DFT results

Within rev-vdW-DF2, NH2 adsorbed on θ-TaN(0001), with a full layer of NH in the places of the next N (coverage 1.12 per nm², intact) (remark: an idealized termination; at best metastable, as a reacted form is lower in r2SCAN+rVV10; a bond of the surface opens) is found to have a nearest adsorbate N–surface N bond distance of 1.43 Å.